Crystal  Symmetry  Method  Remark  Formation energy [eV/atom]
Mg3Sc4Hf  #123  r²SCAN+rVV10+SOC  -  0.0
SrPb2Se3  P-3m1  LDA  doubtful: it includes the strain energy of another functional's geometry  -1.0
KAuO  #139  PBEsol  -  -0.8
TiNbGe4  #22  TM  -  -0.6
Ta4CSb2P  #164  r²SCAN  -  -0.3
InGa2BAs3P  #8  PBEsol  -  -0.1
Ba3La3AlGa2Si3  #5  rVV10  doubtful: it includes the strain energy of another functional's geometry  -0.4
AlLa2  P4/mmm  HSE06  -  -0.3
CdZn5S4Se2  P3m1  MS0  doubtful: the cell isn't fully relaxed  -0.7
InGa2AlN2P2  #6  WC  -  -0.3
Ru2Ge  #225  PBEsol  -  0.3
In2SnSe  #122  N12  -  -0.1
VTaNb  #156  RPA@r²SCAN  doubtful: it includes the strain energy of another functional's geometry  0.1
LaHf2In3  #123  r²SCAN  -  -0.3
YIn2BiSeS3  Pm  r²SCAN  -  -1.0
NaBeAs  #194  PBEsol  -  -0.4